a single Ni adatom at a B step (with a triangular microfacet) of Ir(111)
functional: r2SCAN+rVV10
closest Ir contact distance at the base of the step: 2.40 angstrom
AIM atomic charge at the step's foot: 0.33 e
Hirshfeld local magnetic moment magnitude at the bottom of the step: 0.83 μ_B